First-principles data

According to ωB97M-V/SMD//B3LYP-D4, the second transition state in the aqueous cleavage of the Si-O bond of Si(OH)F2-OSiH3 (a cluster model of SiO2) by water (helped by H3PO4) (3 further explicit waters, etchant at 1 mol/L, associative path; at this point: H transfer) has a Si-O Wiberg bond order (bond to the leaving group) of 0.69, an IAO charge on the central Si atom of 1.97 e and an intrinsic atomic orbital (IAO) charge of the departing oxygen of -1.02 e.
At the r²SCAN + SOC level, orthorhombic intermetallic Y₃Os (Pnma) (r²SCAN meta-GGA geometry, axes labelled b, a, c from longest to shortest) shows a Sharvin conductance per unit area through the (111) plane of 0.192 ×10¹⁵ S/m².
According to PBE0-D3(BJ), gaseous Si2Cl6 has a dipole moment of 0.01 D, an energy of the highest occupied molecular orbital of -8.73 eV, a calculated HOMO–LUMO gap of 7.58 eV, a zero-point correction of 32.0 kJ mol⁻¹, a S⦵(298 K) of 446 J/(mol K) and a strongest infrared absorption peak, harmonic wavenumber of 611 1/cm.
According to r2SCAN meta-GGA, tetragonal WSi₂ (tungsten silicide) (I4/mmm) (C11b-type, under equal biaxial tensile strains in (100), zero stress normal to the plane) has an out-of-plane strain at 0.8% biaxial strain of -0.4 %, an out-of-plane strain at 2% biaxial strain of -0.9 %, an out-of-plane strain at 4% biaxial strain of -1.8 %, an out-of-plane strain at 6% biaxial strain of -2.7 % and an out-of-plane strain at 8% biaxial strain of -3.7 %.
At the optB88-vdW//rev-vdW-DF2 level, CO₂* → CO* + O* on Ru(0001) (remark: the same calculation in rev-vdW-DF2 missed its lab check) shows an activation barrier relative to the adsorbed reactant of 0.23 eV and a transition-state energy relative to the gas-phase reactant of -0.23 eV.
At the ωB97M-V//ωB97X-D3(BJ) level, the gas-phase dissociative electron attachment e⁻ + iPr → CH3CH⁻ + CH3 (parent molecule: isopropyl radical) (remark: not checked against measurements) shows a minimum energy thermochemically required for the reaction at 0 K of 3.86 eV.
At the PBE0-D3(BJ)/SMD//B3LYP-D4 level, Si-O bond breaking by H₃PO₄(aq) in a cluster model of HSQ (SiH₂(OH)-OSiH₃) (3 extra explicit H2O, [etchant] = 1 M, associative pathway) (remark: this method missed its lab check; the change with temperature is unreliable) shows a log10(k_Eyring/s⁻¹) per bond at 80 °C with 1 mol/L etchant of 1.6 and a log10(k_Eyring/s⁻¹) per bond at 160 °C with 1 mol/L etchant of 1.8.
At the PBEsol on r²SCAN+rVV10 geometries level, a SrRuO₃/t-BaTiO₃ (P4mm)/SrRuO₃ (001) junction with RuO₂-terminated electrodes at zero bias (short circuit) (tFE = 25 cation layers, BaO-terminated, cubic perovskite SrRuO₃ strained to the FE lattice, sharp interfaces, single domain) (remark: the same calculation in r2SCAN+rVV10 missed its lab check; sensitive to spin; a band edge is near the Fermi level in r2SCAN+rVV10, so carriers may spill into the film; includes any change in the interface's bonding) shows an electron barrier with polarization pointing away from the electrode minus that with it pointing toward the electrode of 0.81 eV.
At the r2SCAN meta-GGA level, an In atom (neighbours O at 2.15, 2.17, 2.18, 2.18, 2.22 and 2.22 Å; nearest metal In at 3.14 Å; 2.91 Å from the defect) at interstitial H (charge +1; as a hydroxyl; nearest metals In at 2.5 Å, In at 2.6 Å, In at 2.8 Å, In at 2.9 Å and In at 2.9 Å) in amorphous indium gallium zinc oxide with an atomic ratio of In:Ga:Zn = 10:1:1 (remark: such values missed their lab check, which had only other elements; a learned potential made the glass; the structure isn't a minimum in HSE06; includes a lasting rearrangement of the glass; the sign means little, as η is near 1) shows a nuclear quadrupole interaction constant C_Q(¹¹⁵In) of 81 MHz and a ηQ of 0.95.
According to PBE0-D3(BJ) on r²SCAN+rVV10 geometries, one CH4 molecule in densified amorphous SiO2 (at one cell's lowest site, centred 2.68 Å from the nearest atom of the undisturbed glass, closest contact H to O 2.35 Å) (remark: not checked against measurements; the glass is a bond-switching model) has an E_sol (vs. free gas, < 0 if bound) of 0.07 eV.
At the r²SCAN on r²SCAN+rVV10 geometries level, a Si atom (bonded to C and 3 Cl, and to O of the surface) of intact adsorbed SiMeCl3 on amorphous Al₂O₃ surface at a coverage of 7.2 OH per nm² (coverage = 0.90/nm2) (remark: one small patch, and a learned potential made the glass; the surface is metastable, as it has a lower form; at best metastable, as a reacted form is lower; a bond of the surface opens) shows a Q_Bader of Si (ground state) of 2.88 e, a net Bader charge of the core-ionized silicon atom, core-hole charge included of 2.15 e and a gain in QTAIM electron population of the adsorbate due to the core hole (exaggerates the charge transfer) of 0.22.
At the HSE06 hybrid DFT level, a stack of monoclinic HfO2(010) between Pt(111) electrodes (interface ID: 1) (remark: one small model of the interface; run without spin; this method failed its lab check on electron barriers) shows a hole barrier Φh (EF to oxide VBM) of 2.94 eV.
According to HSE06 hybrid DFT, Pd on Al's site in wurtzite AlN (P63mc) (in its lowest form at each charge) (remark: not checked against measurements) has a hydrostatic strain-induced shift in formation energy for charge state q = 0 at ΔV/V = -1.5% of 140 meV, a hydrostatic strain-induced shift in formation energy for charge state q = 0 at ΔV/V = +1.5% of -136 meV, a formation enthalpy change of the defect in charge state 0 with -2% equibiaxial strain in the (001) plane of 230 meV, a formation enthalpy change of the defect in charge state 0 with +2% equibiaxial strain in the (001) plane of -251 meV, a strain-induced shift in formation energy for the lowest-energy defect orientation, uniaxial stress along [100], -1% strain, q = 0 of 41 meV and a strain-induced shift in formation energy for the lowest-energy defect orientation, uniaxial stress along [100], +1% strain, q = 0 of -45 meV.
According to HSE06 on r²SCAN geometries, a Zn atom (bonded to 4 O at 1.93 to 2.08 Å) in amorphous In-Zn oxide (In:Zn = 1:3) (defect-free, quenched sample 3) (remark: such values missed their lab check; a learned potential made the glass) has a ⁶⁷Zn quadrupolar coupling constant C_Q of 18.2 MHz.
According to scalar-relativistic r²SCAN, an isolated pair of neutral Ti and In atoms (lowest electronic state found, classical scattering by the repulsive part of the potential, by centre-of-mass energy) (remark: not checked against measurements) has a transport cross-section σtr at E = 100 eV of 4.47 Å², a transport cross-section σtr at E = 300 eV of 2.67 Å², a transport cross-section σtr at E = 1000 eV of 1.41 Å² and a transport cross-section σtr at E = 3000 eV of 0.726 Å².
According to r²SCAN+rVV10 + SOC, Sn substitutional at the Ga site of freestanding single-layer GaTe (remark: such values missed their lab check) has a donor level (1+/0) above Ev of 1.03 eV, a donor ionization energy (1+/0) of 0.68 eV, a vacuum-aligned ε(+1/0) of -4.38 eV, an acceptor ionization energy (0/1-) of 1.51 eV, an acceptor level (0/1-) below Ec of 0.20 eV and a vacuum-aligned ε(0/-1) of -3.90 eV.
According to one-shot HSE06 on r²SCAN+rVV10 orbitals and geometries, a freestanding polar orthorhombic (Pmn2_1) HfO₂ (100) slab with 3 cation layers (indices in the a, b, c = 3.4, 5.1, 3.8 Å setting, adsorbate-free) (remark: this method missed its lab check; it may have no barrier to the lower form; only metastable; the k-mesh can miss a band edge) has an IP (bulk VBM, average of both sides) of 6.74 eV.
At the rev-vdW-DF2 level, the band of the symmetric Al-C stretch of CH3 bonded to Al (mixed with the rock of CH3 bonded to Al; one mode per cell) at the reacting site after the step Si-H* + AlMe3 → Si-AlMe2* + CH4 on H-saturated Si(100)-2×1 (two H per dimer, one on each Si) (1.2 nm² surface cell) (remark: the product may have lower forms) shows a mean length of the bonds involved in the stretch of 1.964 Å.
According to DFT (PBEsol), polar orthorhombic (Pca21) ZrO2 with La on 6.25% of the cation sites and Nb on 6.25% of the cation sites (stress-free, one quasi-random Zr28La2Nb2O64 cell, lowest unconstrained path found for polarization reversal in 32 formula units) (remark: not checked against measurements; its saddle is one of uniform reversal) has an energy barrier to polarisation reversal, ΔEb of 19.3 meV per formula unit.
At the LAK + Boltzmann transport with a constant relaxation time level, orthorhombic TaRhSi (tantalum rhodium silicide) (Pnma) (after r2SCAN structural relaxation, unit cell with b < a < c) (remark: the same calculation in r2SCAN missed its lab check on Hall coefficients for a constant mean free path; the mean Hall coefficient's sign depends on the scattering that is assumed) shows a 295 K ordinary Hall coeff. (low field, B along a, − for electrons, + for holes) of -9.85 ×10⁻¹⁰ m³/C, an ordinary Hall coefficient R0 at 295 K in a weak field parallel to b (negative for electron-like carriers) of 2.89 ×10⁻¹⁰ m³/C, an ordinary Hall coefficient R0 in the low-field limit (T = 295 K, H ∥ c, negative for electrons) of -27.9 ×10⁻¹⁰ m³/C and a low-field ordinary Hall constant at 295 K, averaged over field directions (positive if hole-like) of -11.6 ×10⁻¹⁰ m³/C.
At the r2SCAN meta-GGA level, monoclinic (P21/c) ZrO2 with Mg on 3.12% of the cation sites and compensating vacancies on 1.56% of the O sites (clamped to the polar phase's (001) plane at -1% biaxial strain, in its own lowest orientation, one quasi-random Zr31MgO63 cell) (remark: not checked against measurements) shows a calculated band gap (counting any defect levels) of 4.13 eV.
At the LAK on r²SCAN geometries level, an O atom (of a hydroxyl; neighbours Zn at 2.12 Å (which has 4 O), In at 2.17 Å (5 O), In at 2.21 Å (6 O); H at 0.986 Å; 0.99 Å from the defect) at interstitial H (charge +1; as a hydroxyl; nearest metals In at 2.5 Å, Zn at 2.6 Å, In at 2.6 Å, Zn at 2.7 Å and Ga at 2.9 Å) in low-density non-crystalline InGaZnO₄ (mass density 5.53 g/cm³) (remark: such values missed their lab check; a learned potential made the glass; includes a lasting rearrangement of the glass) shows a ¹⁷O quadrupolar coupling constant C_Q of -4.95 MHz and a ηQ of 0.38.
At the r2SCAN meta-GGA level, an O atom (bonded to 3 In; 3.91 Å from the defect) at an O vacancy holding two H (charge +2; as one H on metal and a hydroxyl; the missing O was bonded to 3 In; nearest metals In at 2.0 Å, In at 2.2 Å, In at 2.2 Å, Ga at 3.0 Å and Zn at 3.1 Å) in amorphous indium gallium zinc oxide with an atomic ratio of In:Ga:Zn = 4:2:3 (remark: not checked against measurements; a learned potential made the glass; without the cell's charged background, about 0.2 eV higher per unit of positive charge; with the core hole its sign may differ) shows an initial-state chemical shift of the O 1s binding energy from its mean in the defect-free film of -0.18 eV and an initial-state contribution to the O 1s binding energy shift, referenced to the same atom with no defect present of 0.07 eV.
According to r2SCAN meta-GGA, interstitial B at the Σ5 (310)[001] symmetric tilt grain boundary in θ-CuAl2 (solute at its minimum-energy site, area per solute 0.91 nm²) has a nearest Al neighbor distance of the B solute of 2.11 Å, a nearest Cu neighbor distance of the B solute of 2.21 Å and a site volume of the B solute from Voronoi tessellation of 10.7 Å³.